Calculated properties

Formula  Case  Functional  Remark  Result
Y2Si2O7 (amorphous)  reaction Si-O + NH3 → Si-NH2 + H-O of one molecule with one Si-O bond, at one 1.67 Å bond picked as typical, with the attacked Si bonded to 4 O, and the leaving O to 2 Si at an angle of 123° to the bond  transition-state theory on r²SCAN+rVV10  not checked against measurements; a learned potential made the glass; other bonds change too; the search is unsure in glasses with a metal; rough, as the saddle's unstable mode wasn't resolved; no tunnelling or back reaction  log₁₀ of the pseudo-first-order rate constant per bond in s⁻¹, in equilibrium with gas at 1 bar and 400 °C -16.4; log₁₀ of the pseudo-first-order rate constant per bond in s⁻¹, in equilibrium with gas at 1 bar and 900 °C -7.5
GeS2 (amorphous)  reaction S-S + H2 → S-H + H-S of one molecule with one S-S bond, at one 2.05 Å bond picked for a low transition state and as typical, with the attacked S bonded to 1 S and 1 Ge, and the leaving S to 1 S and 1 Ge at an angle of 100° to the bond  transition-state theory on r²SCAN+rVV10  not checked against measurements; a learned potential made the glass; other bonds change too; includes a lasting rearrangement of the glass; no tunnelling or back reaction  log₁₀ of the pseudo-first-order rate constant per bond in s⁻¹, in equilibrium with gas at 1 bar and 400 °C -9.4; log₁₀ of the pseudo-first-order rate constant per bond in s⁻¹, in equilibrium with gas at 1 bar and 900 °C -2.5
amorphous SiOCN with 11 at.% H (Si40O40N18C10H14 model)  reaction Si-C + H2S → Si-SH + H-C of one molecule with one Si-C bond, at one 1.98 Å bond picked for a low transition state and for a low product, with the attacked Si bonded to 2 O, 1 N and 1 C, and the leaving C to 2 H and 2 Si at angles of 97°, 109° and 140° to the bond  transition-state theory on r²SCAN+rVV10  not checked against measurements; the glass is a bond-switching model; may be several orders of magnitude too high; includes a lasting rearrangement of the glass; no tunnelling or back reaction  log₁₀ of the pseudo-first-order rate constant per bond in s⁻¹, in equilibrium with gas at 1 bar and 25 °C -14.5
amorphous TiSi2O6  reaction Si-O + NH3 → Si-NH2 + H-O of one molecule with one Si-O bond, at one 1.63 Å bond picked as typical, with the attacked Si bonded to 4 O, and the leaving O to 2 Si at an angle of 126° to the bond  transition-state theory on r²SCAN+rVV10  not checked against measurements; a learned potential made the glass; other bonds change too; the search is unsure in glasses with a metal; counted from a lower form of the glass; no tunnelling or back reaction  log₁₀ of the pseudo-first-order rate constant per bond in s⁻¹, in equilibrium with gas at 1 bar and 400 °C -7.7; log₁₀ of the pseudo-first-order rate constant per bond in s⁻¹, in equilibrium with gas at 1 bar and 900 °C -2.2
Hf2Si2O5N2 (amorphous)  reaction Si-O + HCl → Si-Cl + H-O of one molecule with one Si-O bond, at one 1.6 Å bond picked for a low transition state and for a low product, with the attacked Si bonded to 3 O and 1 N, and the leaving O to 1 Si and 1 Hf at an angle of 137° to the bond  transition-state theory on r²SCAN+rVV10  not checked against measurements; a learned potential made the glass; the search is unsure in glasses with a metal; the attacked bond doesn't fully break; a higher saddle may lie on the way; no tunnelling or back reaction  log₁₀ of the pseudo-first-order rate constant per bond in s⁻¹, in equilibrium with gas at 1 bar and 400 °C 0.8; log₁₀ of the pseudo-first-order rate constant per bond in s⁻¹, in equilibrium with gas at 1 bar and 900 °C 2.7
HfAl2O5 (amorphous)  reaction Hf-O + H2 → Hf-H + H-O of one molecule with one Hf-O bond, at one 2.09 Å bond picked for a low transition state, with the attacked Hf bonded to 6 O, and the leaving O to 2 Al and 1 Hf at angles of 99° and 111° to the bond  transition-state theory on r²SCAN+rVV10  not checked against measurements; a learned potential made the glass; other bonds change too; may be several orders of magnitude too high; the search is unsure in glasses with a metal; rough, as the saddle's unstable mode wasn't resolved; the attacked bond doesn't fully break; no tunnelling or back reaction  log₁₀ of the pseudo-first-order rate constant per bond in s⁻¹, in equilibrium with gas at 1 bar and 25 °C -18.4
Zn2SiO4 (amorphous)  reaction Zn-O + H2 → Zn-H + H-O of one molecule with one Zn-O bond, at one 3.36 Å bond picked for a low transition state, with the attacked Zn bonded to 3 O, and the leaving O to 1 Si and 2 Zn at angles of 65°, 113° and 139° to the bond  transition-state theory on r²SCAN+rVV10  not checked against measurements; a learned potential made the glass; other bonds change too; may be several orders of magnitude too high; the search is unsure in glasses with a metal; reducing the cations instead may be far more favourable; the attacked bond doesn't fully break; a higher saddle may lie on the way; counted from a lower form of the glass; no tunnelling or back reaction  log₁₀ of the pseudo-first-order rate constant per bond in s⁻¹, in equilibrium with gas at 1 bar and 25 °C 5.9
ZnSnO3 (amorphous)  reaction Zn-O + NH3 → Zn-NH2 + H-O of one molecule with one Zn-O bond, at one 1.96 Å bond picked for a low product, with the attacked Zn bonded to 4 O, and the leaving O to 3 Zn and 1 Sn at angles of 98°, 109° and 148° to the bond  transition-state theory on r²SCAN+rVV10  not checked against measurements; a learned potential made the glass; other bonds change too; the search is unsure in glasses with a metal; the attacked bond doesn't fully break; includes a lasting rearrangement of the glass; no tunnelling or back reaction  log₁₀ of the pseudo-first-order rate constant per bond in s⁻¹, in equilibrium with gas at 1 bar and 400 °C -8.1; log₁₀ of the pseudo-first-order rate constant per bond in s⁻¹, in equilibrium with gas at 1 bar and 900 °C -2.7
amorphous SnO2  reaction Sn-O + H2O → Sn-OH + H-O of one molecule with one Sn-O bond, at one 2.04 Å bond picked as typical, with the attacked Sn bonded to 7 O, and the leaving O to 3 Sn at angles of 109° and 133° to the bond  transition-state theory on r²SCAN+rVV10  not checked against measurements; a learned potential made the glass; other bonds change too; may be several orders of magnitude too high; the search is unsure in glasses with a metal; rough, as the saddle's unstable mode wasn't resolved; no tunnelling or back reaction  log₁₀ of the pseudo-first-order rate constant per bond in s⁻¹, in equilibrium with gas at 1 bar and 25 °C -34.9